formula  space group  functional  remark  arithmetic mean of the Voigt and Reuss shear moduli [GPa]  Hill-averaged Young's modulus [GPa]  single-crystal elastic constant C11 [GPa]  single-crystal elastic constant C12 [GPa]  single-crystal elastic constant C13 [GPa]  single-crystal elastic constant C33 [GPa]
magnesium cobalt oxide (MgCoO2)  P4/mmm  MACE-MPA-0 (machine-learned potential)  not the ground state  76.00  192.9  249.1  65.41  97.97  231.9